Formula  Symmetry  Case  Functional  Remark  Result
cubic WTa  Fd-3m, cubic  (311) face, 7.7 Å thick layer  r²SCAN+rVV10  -  calculated bandgap energy 0.00 eV
orthorhombic CuAg  Cmmm, orthorhombic  (001) face, 12.4 Å thick layer  HSE06  -  calculated bandgap energy 0.00 eV
hexagonal Ga3PtMg3Ge2  P-62m, hexagonal  (10-10) face, 17.5 Å thick layer  r²SCAN+D3(BJ)  -  work function Φ 3.88 eV
monoclinic ordered Sn0.5Ge0.5Se2  P2/m, monoclinic  freestanding sheet, 2L  r²SCAN+D3(BJ)  -  IP 6.05 eV
cubic Ca6Si2NF  Fm-3m, cubic  -  PBEsol  -  50th-percentile optical transition energy 1.920 eV
Ti3Nb2Al2  R-3m  -  rev-vdW-DF2  -  electronic density of states near the Fermi level (within about 0.2 eV) 1.206 states/eV per atom
orthorhombic Sc3YSb4  Cmmm, orthorhombic  Ca_Sc (site 1 of 2), 1 in every 12 substituted  r²SCAN+rVV10  doubtful: it includes the strain energy of another functional's geometry  substitutional energy 0.53 eV
CuPN2  I-42d  V substituting for P, 1 in 10  HSE06  -  substitutional energy -0.71 eV